ordered TaW0.2Mo0.8(110) surface (space group No. 123), 4.5 Å film; r2SCAN; density of states N(E) averaged over approximately E_F ± 0.2 eV: 1.288 states/eV per atom
Mn2HfSnO6 (space group No. 146), Ga substituting for Mn (Ga_Mn) (6-fold site), 1 in 8; PBEsol (remark: doubtful: the moment doesn't fit the electron count, so bands are partly filled on this k-mesh); calculated widest DOS gap near the Fermi level E_F: 0.666 eV; calculated highest occupied to lowest unoccupied eigenvalue gap: 0.000 eV
MgLaSb2 (space group No. 129); BLYP; density of states N(E) averaged over approximately E_F ± 0.4 eV: 0.459 states/eV per atom
B3 beryllium telluride, Ge substituting for Te (Ge_Te), 1 in 27; LDA (remark: doubtful: it includes the strain energy of another functional's geometry); substitutional energy: 3.24 eV
Ni2AuInSb(11-20) surface (space group No. 156), 6.3 Å film; r2SCAN; calculated VBM–CBM gap: 0.00 eV
NiNbGe2 (space group No. 129), neutral native Nb interstitial (Nb_i), 32-atom cell; HSE06 (remark: doubtful); total magnetization of the cell: 3.36 μ_B
TaNbNi(010) surface (space group No. 70), 6.3 Å film; HSE06; density of states N(E) averaged over approximately E_F ± 0.2 eV: 0.782 states/eV per atom
ZrSeTe (space group No. 186); mBEEF (remark: doubtful: it includes the strain energy of another functional's geometry); E_f: -1.21 eV per atom
K2PdSe2 (space group No. 36); MACE-MPA-0 (machine-learned potential); incompressibility: 25 GPa
LiCa2RuO6 (space group No. 14); r2SCAN; lattice parameter a: 5.326 angstrom; unit-cell edge length b: 5.587 angstrom; c-axis lattice parameter: 9.178 angstrom
NdIr2Ge2 (space group No. 129); HSE06; density of states N(E) averaged over approximately E_F ± 0.2 eV: 0.803 states/eV per atom; spin polarization ratio near the Fermi energy: 46.27 %; largest on-site spin moment: 3.343 μ_B
Sc6As5Se (space group No. 12), neutral native Sc interstitial (Sc_i), 36-atom cell, from the pure elements; r2SCAN; energy of formation: 4.35 eV